Calculated properties

Formula & Symmetry & System & Functional & Result \\
\hline
BiAg$_4$ & C2/m & on the lattice of Ag4Sn & MS-PBEl & density of states within about 0.2 eV of the Fermi level 0.257 states/eV per atom \\
GaY$_2$Sc$_2$Sb$_5$ & R$\bar{3}$m & - & r2SCAN meta-GGA & density of states within about 0.2 eV of the Fermi level 0.453 states/eV per atom \\
Y$_3$C & R$\bar{3}$m & at 1 GPa & OFR2 & density of states within about 0.2 eV of the Fermi level 1.092 states/eV per atom; mean Fermi velocity 1.827 10⁵ m/s \\
Ti5Ta & P-62m & +2.4% uniaxial strain along [0001], other dimensions held & HSE06 hybrid DFT & density of states within about 0.2 eV of the Fermi level 1.020 states/eV per atom; energy relative to the unstrained cell 8.071 meV/atom; uniaxial stress, positive in tension 6.086 GPa \\
Ga$_3$Ag$_4$ZnSr$_2$ & P$\bar{4}$m2 & on the lattice of Sr2MgAg4Ga3 & vdW-DF2 & density of states within about 0.2 eV of the Fermi level 0.544 states/eV per atom \\
Pb$_3$GaIr$_4$La$_2$ & P$\bar{4}$m2 & - & r2SCAN meta-GGA & density of states within about 0.2 eV of the Fermi level 0.576 states/eV per atom \\
FeWV$_6$ & Amm2 & +1% biaxial strain in the (001) plane & HISS & density of states within about 0.2 eV of the Fermi level 0.658 states/eV per atom; energy relative to the unstrained cell 2.607 meV/atom; mean in-plane stress, positive in tension 2.880 GPa \\
Co$_4$RuZr & F$\bar{4}$3m & +2% biaxial strain in the (001) plane, other dimensions held & r2SCAN meta-GGA & density of states within about 0.2 eV of the Fermi level 0.997 states/eV per atom; spin polarisation near the Fermi level -51.80 %; largest spin moment on one atom 1.794 μB \\
Ru$_3$AgNiRh & Amm2 & - & r2SCAN meta-GGA & density of states within about 0.2 eV of the Fermi level 1.459 states/eV per atom \\
RhCoMnHf & F$\bar{4}$3m & +0.5% uniaxial strain along [001] & rMS-RPBEl & density of states within about 0.2 eV of the Fermi level 0.382 states/eV per atom; mean Fermi velocity 4.167 10⁵ m/s; spin polarisation near the Fermi level 61.10 %; largest spin moment on one atom 3.816 μB \\
infinite-layer NiGdO$_2$ & - & - & r2SCAN meta-GGA & density of states within about 0.2 eV of the Fermi level 0.119 states/eV per atom; spin polarisation near the Fermi level 71.89 %; shear modulus (Hill average) 78.02 GPa; Young's modulus (Hill average) 203.2 GPa; elastic constant C11 372.5 GPa; elastic constant C12 146.6 GPa \\
In$_3$Pt$_7$ & C2/m & +1.6% uniaxial strain along [010], other dimensions held & AM05 & density of states within about 0.2 eV of the Fermi level 0.565 states/eV per atom \\
VMoZrN$_3$ & Imm2 & - & N12 & density of states within about 0.2 eV of the Fermi level 0.641 states/eV per atom \\
CuAg$_9$ & P4/m & - & MVS & density of states within about 0.2 eV of the Fermi level 0.263 states/eV per atom \\
TiNbN2 & P4/mmm & +0.8% biaxial strain in the (001) plane & DFT-LDA & density of states within about 0.2 eV of the Fermi level 0.478 states/eV per atom; mean Fermi velocity 7.718 10⁵ m/s; mean in-plane stress, positive in tension 5.945 GPa \\
NiPtCo$_4$Fe$_4$ & Amm2 & at 5 GPa & DFT-LDA & density of states within about 0.2 eV of the Fermi level 1.348 states/eV per atom; spin polarisation near the Fermi level -3.63 %; largest spin moment on one atom 2.519 μB \\